HSE predicts that Cs3Bi3Te2SSe3 (space group Cm, no. 8) has a density of 5.954 g/cm³, a mean distance to the nearest neighbour of 3.059 Å, a lattice constant a of 7.643 Å, a lattice constant b of 13.30 Å, a lattice constant c of 8.907 Å and a β of the conventional cell of 107.2 °.

DFT-LDA predicts that TaMoSe2Te2 (space group P3m1, no. 156) (+1.6% biaxial strain in the (0001) plane, other dimensions held) has a density of states within about 0.2 eV of the Fermi level of 0.513 states/eV per atom.